Calculated properties

At the HSE06 level, Sr2MgSbAs (Cmc21) shows a computed band gap of 1.45 eV.
According to r2SCAN+rVV10, SrCaS2 (P63/mmc) has a computed band gap of 2.55 eV.
According to r2SCAN+rVV10, C13H10BrN3O (No. 2) has a computed band gap of 3.34 eV.
According to r2SCAN+rVV10, Ag5Si2Te7 (No. 9) has a computed band gap of 0.00 eV.
At the HSE06 level, FrAgPuS3 (No. 63) shows a computed band gap of 1.31 eV.
According to HSE06, SrBi2InO6 (R3) has a computed band gap of 0.00 eV.
At the r2SCAN+U+rVV10 level, Cr2VI6 (C2/m) shows a computed band gap of 0.43 eV.
At the HSE06 level, CaCrO2I (No. 12) shows a computed band gap of 3.49 eV.
According to HSE06, PuBr2Cl4 (No. 12) has a computed band gap of 0.88 eV.
According to HSE06, Tl2NiRh3F12 (R-3m) has a computed band gap of 0.00 eV.
At the HSE06 level, NaTl2VBr6 (No. 148) shows a computed band gap of 2.36 eV.
According to r2SCAN+U, AgV6O15 (No. 8) has a computed band gap of 0.00 eV.
At the HSE06 level, K3NaBe2H8 (P-3m1) shows a computed band gap of 5.61 eV.
At the r2SCAN level, ScSbO3 (No. 15) shows a computed band gap of 3.39 eV.
According to r2SCAN, CaRh2Ga9 (P6/mmm) has a computed band gap of 0.00 eV.
At the r2SCAN+U level, KAc2UO6 (No. 58) shows a computed band gap of 2.48 eV.
At the r2SCAN level, SrBiO2F (P21/m) shows a computed band gap of 3.16 eV.
According to r2SCAN, Sc3Zn4Ga2 (No. 12) has a computed band gap of 0.00 eV.
At the HSE06 level, ordered BaAu2Ge1.5Si0.5 (No. 115) shows a computed band gap of 0.00 eV.
At the HSE06 level, RbBaNpS4 (I4mm) shows a computed band gap of 1.52 eV.
According to r2SCAN+rVV10, CuInHfTe2Se (No. 63) has a computed band gap of 0.18 eV.
At the HSE06 level, CaMg(TeO3)2 (No. 15) shows a computed band gap of 4.41 eV.
At the HSE06 level, Sm(OH)2F (No. 11) (remark: 4f levels left out) shows a computed band gap of 6.37 eV.
At the r2SCAN level, Pt2Ag6Au (No. 12) shows a computed band gap of 0.00 eV.